DFT results

HfAsS₄ [Pm]
functional: r2SCAN+rVV10
ΔHf: -0.86 eV atom⁻¹

NV (q = −1) in diamond in the strain state (+1.8%, +1.8%, 0%)
functional: VASP (PBE)
zero-field splitting D: 2690 MHz
rhombic ZFS parameter: 0.611 MHz
isotropic hyperfine coupling of ¹³C at C1: 87.7 MHz
¹³C dipolar hyperfine coupling b at C1: 26.4 MHz

CuI grown in a hydrogen ambient (10^−3 bar, 280 °C, anion share 1) with Zn at a doping level of 10^15 cm⁻³ and given a post-growth anneal at 200 °C
functional: VASP (PBEsol with hybrid band edges)
remark: hydrogen from H2 or its compound with the anion, whichever gives it the lower chemical potential
common logarithm of the number of holes per cubic centimeter: 19.28
log₁₀ of the charge carried by compensating defects in e per cm³: 17.17

PtLu₂Li [Fm-3m]
functional: r²SCAN
ΔHf: -0.76 eV atom⁻¹

20 µm of 3C-SiC, doped to 5e15 cm⁻³
functional: GGA-PBEsol
energy above the parent binary compounds: 0.0 meV/atom

matlockite (PbClF) [P4/nmm]
functional: r²SCAN
ε∞ (r2SCAN): 4.34

Pt₃Ge/Ru(0001) under −2% strain at 150 °C
functional: RPBE harmonic vibrations
M–CO stretching frequency of atop CO: 440 1/cm
C-O stretch freq. (CO, top site): 2062 1/cm

PtCa₂Sr [Pnma]
functional: r²SCAN
magnetization M: 0.00 μ_B/atom

NbC on 2.8 nm HfO2 and 0.6 nm SiO2, oxygen plane with 1 N
functional: drift-diffusion with the PBEsol/HSE06 barrier
Vth: -0.377 V

CdTi₃Mg₂C₂ [P3m1]
functional: r²SCAN
ΔHf: -0.59 eV atom⁻¹

HfMgSc [P-3m1]
functional: r²SCAN
magnetization M: 0.00 μ_B/atom

Au(100)|MgO|MnO|MgO at −1% strain
functional: our DFT code (r2SCAN)
E_vac − EF: 2.99 eV
E_ordering: -40.6 meV
film stress: -1.10 N/m
work of separation W_sep: 1.36 J/m2

CuAlS₂ (dopant: Be, doping density: 10^16.5/cm³, growth: 925 °C at anion share 1 and Cu share 1)
functional: our DFT code (r2SCAN)
acceptor level measured from the valence-band edge: 0.215 eV
chemical potential excess over saturation: -1.13 eV

Ni₄BaCsAs₄ [P4/mmm]
functional: GGA-PBE
crystal density: 6.09 g/cm3
energy relative to competing phases: 14 meV/atom
cohesive energy: 3.87 eV atom⁻¹
D(EF): 0.83 per eV per atom

InCu₂Tm₂(201) slab [P4/mbm]
functional: RPBE
DFT-RPBE adsorption energy E_ads of H: -0.61 eV
energy of adsorption of CH₃ (GGA-RPBE): 0.44 eV
RPBE adsorption energy of H relative to that of CH₃: -1.05 eV

cubic Laves phase Rh₂Y
functional: GGA-PBE
magnetization M: 0.00 μ_B/atom